{"formula": "C2 Cl3 N1", "sg": "Cmc2₁", "case": "at 3 GPa", "xc": "r2SCAN+D4", "mean electron mass [m_e]": 1.21}
{"formula": "Co6 Ta1 W1", "sg": "Pmm2", "xc": "EAM (force field)", "remark": "without LO-TO splitting", "top optical phonon [cm-1]": 307}
{"formula": "Ba1 Ca2 Cd1 In1 Zn2", "sg": "R3m", "xc": "HSE06 hybrid DFT", "volume [Å³/atom]": 31}
{"formula": "Cr1 Mo1 Ru6", "sg": "P-6m2", "xc": "r2SCAN+SOC", "density of states within about 0.2 eV of the Fermi level [states/eV per atom]": 1.043}
{"formula": "K1 N2 V1", "sg": "Fd-3m", "xc": "HSE06 hybrid DFT", "computed smallest direct gap [eV]": 1.314, "shear modulus (Hill average) [GPa]": 37.53, "Young's modulus (Hill average) [GPa]": 101.9, "elastic constant C11 [GPa]": 148.4, "elastic constant C12 [GPa]": 104.7, "elastic constant C44 [GPa]": 53.90}
{"formula": "CdSiAsP", "sg": "I212121", "xc": "DFT (PBEsol)", "energy of formation [eV/atom]": -0.1}
{"formula": "Ge1 Mn2 V1", "sg": "P4/mmm", "case": "+2.4% equibiaxial strain in (100)", "xc": "AM05", "density of states within about 0.2 eV of the Fermi level [states/eV per atom]": 0.814, "mean Fermi velocity [10⁵ m/s]": 2.224, "spin polarisation near the Fermi level [%]": -70.47, "largest spin moment on one atom [μB]": 0.678}
{"formula": "Lu2 Nb1 O7 Sc1", "sg": "Cm", "xc": "r2SCAN meta-GGA", "volume [Å³/atom]": 15}
{"formula": "Ca1 Cr1 O2", "sg": "P4/mmm", "case": "lattice fixed to that of CaCuO₂", "xc": "LDA (VWN)", "net moment [μB/atom]": 0.5}
{"formula": "W1 Y2", "sg": "I4/mmm", "xc": "HSE03", "density of states within about 0.2 eV of the Fermi level [states/eV per atom]": 1.357, "mean Fermi velocity [10⁵ m/s]": 3.446}
{"formula": "Br6 Cd1 K2 Sn1", "sg": "R3", "xc": "DFT (PBEsol)", "elastic constant C13 [GPa]": 19.68, "elastic constant C33 [GPa]": 24.70, "elastic constant C44 [GPa]": 8.24, "Poisson's ratio (Hill average)": 0.373, "longitudinal speed of sound in a polycrystal [km/s]": 2.906, "transverse speed of sound in a polycrystal [km/s]": 1.309}
{"formula": "NiAu8", "sg": "I4/mmm", "xc": "EAM (force field)", "shear modulus (Hill average) [GPa]": 32.39, "Young's modulus (Hill average) [GPa]": 91.32, "elastic constant C11 [GPa]": 222.1, "elastic constant C12 [GPa]": 126.4, "elastic constant C13 [GPa]": 156.7, "elastic constant C33 [GPa]": 191.7}
{"formula": "anti-B-sesquioxide-type trimagnesium dinitride", "xc": "r2SCAN meta-GGA", "remark": "doubtful", "hole mass (harmonic mean over directions) [m_e]": 0.597}
{"formula": "S3 Se5 W4", "sg": "Pm", "case": "+0.8% equibiaxial strain in (001)", "xc": "rev-vdW-DF2", "hole mass (harmonic mean over directions) [m_e]": 0.774, "energy relative to the unstrained cell [meV/atom]": 1.800, "mean in-plane stress, positive in tension [GPa]": 1.925}
{"formula": "Ag2O", "sg": "R-3m", "xc": "HSE06+D3(BJ)", "computed band gap [eV]": 0.0, "lab value": "Ag2O (Pn-3m): band gap 1.46 eV"}
{"formula": "As4 Rb4 Ti1 Zr1", "sg": "I222", "xc": "DFT (PBEsol)", "bulk modulus [GPa]": 22}